Calculated properties

fluorinated rutile TiO2(110) (reconstructed, terminal and bridging F) with 5.2 O per nm² each replaced by 2 F, removal of one surface atom as TiF4(g), cell area 1.15 nm² by HSE06//r2SCAN+rVV10 (remark: not checked against measurements; a rebuilt layer, which a real surface needn't reach; an upper bound; sensitive to the slab's thickness) => lowest-energy removal cost among the sites examined, any ligands taken off the surface 1.83 eV
GaAlSb2 [P-4m2], Re on Al's site, an ordered alloy by DD-RSH-CAM (remark: spin-orbit coupling matters here, and is left out; less sure for a partly filled d or f shell; a charge may not be stable) => E(0/-) - E_VBM 1.11 eV, E_CBM - E(0/-) 0.05 eV